(0001) surface of hexagonal close-packed ruthenium with one adsorbed hydrogen atom per surface cell, 101 Å² surface supercell by r²SCAN (remark: not checked against measurements) -> share of surface-reflected electrons that conserve k∥ 0.92, fraction of electrons undergoing interband reflection 0.16